Crystal	Case	Method	Remark	Result
CoCl2 on the mixed cobalt/silicon-terminated CoSi2 (110) surface	-	r²SCAN+rVV10//rev-vdW-DF2	the same calculation in rev-vdW-DF2 missed its lab check on binding energies	Gibbs free energy change on adsorption (harmonic) at 200 °C and 10 Pa -1.56 eV; Gibbs free energy change on adsorption (harmonic) at 300 °C and 10 Pa -1.28 eV; Gibbs free energy change on adsorption (harmonic) at 400 °C and 10 Pa -1.00 eV
gas-phase dissociative ionization e⁻ + c-C4H2F4 → C4HF4⁺ (SMILES FC1(F)[C]=CC1(F)F) (rearranged) + H + 2 e⁻	parent molecule: 3,3,4,4-tetrafluorocyclobutene	PBE0-D3(BJ)//ωB97X-D3(BJ)	-	thermochemical reaction threshold ΔE(0 K) 12.44 eV
aqueous cleavage of the Si-N bond of Si(OH)2-NH in the ring Si(OH)2NH(SiH2NH)3 (a cluster model of silicon nitride) by HF with H3O⁺	3 further explicit waters, etchant at 1 mol/L, its parts already together, associative path	ωB97M-V/SMD//B3LYP-D4	this method missed its lab check; ωB97M-V's Si-N barriers are far below those from measured etch rates	in vacuo electronic energy contribution to the free energy of activation at 25 °C -117.0 kJ mol⁻¹; continuum solvation component of the Gibbs free energy barrier at 25 °C 63.4 kJ mol⁻¹; ΔZPVE term in ΔG‡ (25 °C) 20.7 kJ mol⁻¹; thermal contribution to the activation enthalpy (excluding zero-point energy) at 25 °C -3.5 kJ mol⁻¹; entropic contribution (−TΔS‡) to the Gibbs free energy of activation at 25 °C 63.9 kJ mol⁻¹
gas-phase reaction Mo(CO)5 + SiH3OH → MoH(OSiH3)(CO)5	second reactant: a molecular model of a lone silanol, in its smallest model; surface modeled: silica	transition-state theory with Eckart tunneling on r²SCAN-D4//ωB97X-D3(BJ)	not checked against measurements	log₁₀ of the rate coefficient in cm³ molecule⁻¹ s⁻¹ at 100 °C in the high-pressure limit -24.7; log₁₀ of the rate coefficient in cm³ molecule⁻¹ s⁻¹ at 200 °C in the high-pressure limit -22.6; log₁₀ of the rate coefficient in cm³ molecule⁻¹ s⁻¹ at 300 °C in the high-pressure limit -21.1; log₁₀ of the rate coefficient in cm³ molecule⁻¹ s⁻¹ at 400 °C in the high-pressure limit -20.0
layered hexagonal (held flat) AlN with Ca on 8.33% of the cation sites and Si on 8.33% of the cation sites	clamped to the wurtzite phase's (0001) plane at 0% biaxial strain, one quasi-random Al40Ca4Si4N48 cell	HSE06 on r²SCAN+rVV10 geometries	not checked against measurements	total energy difference with respect to the wurtzite-phase film 464.1 meV per formula unit
anatase TiO2	substitutional Zn impurity at the Ti site (Zn_Ti), charge -2, atom: Ti with 6 O at 1.86 to 2.03 Å, 3.0 Å from the defect	r²SCAN ΔSCF	such values missed their lab check, which had only other elements	Ti 2p BE shift vs. pristine crystal -0.34 eV; initial-state component of the titanium 2p XPS chemical shift, referenced to the defect-free host -0.37 eV; screening contribution to the Ti 2p binding-energy shift with respect to the pristine crystal 0.03 eV
surface reaction RuF₅(ads) + SiCl₃(ads) → RuF₄(ads) + SiCl₃F(ads) on the Ru/Si-terminated (110) surface of CsCl-type RuSi	-	harmonic transition-state theory on RPBE//rev-vdW-DF2	only an estimate, as no saddle converged; further bonds break past the saddle	log10 of the forward reaction rate per site in s⁻¹ at unit coverages and 200 °C -9.1; log10 of the forward reaction rate per site in s⁻¹ at unit coverages and 300 °C -5.8; log10 of the forward reaction rate per site in s⁻¹ at unit coverages and 400 °C -3.5; log₁₀(k_−1/s⁻¹), reverse step, per site with θ = 1 for each reacting adsorbate, T = 300 °C -3.5
the reaction SiH4* + F* → SiH3* + HF* on Mo/Si-terminated tetragonal MoSi2(110)	-	rev-vdW-DF2	-	dTS(Si-H), breaking bond 1.93 Å; length of the forming H-F bond in the transition state 1.24 Å; magnitude of the imaginary frequency at the transition state in the rigid-slab approximation 1065 cm-1; net atomic Bader charges summed over the adsorbate in the transition state -0.65 e; ZPE correction to Ea,fwd -0.03 eV